SnSi₂ in I4/mmm / r2SCAN / DOS within ~0.2 eV of EF: 0.450 states/eV per atom / average Fermi velocity: 12.37 10⁵ m/s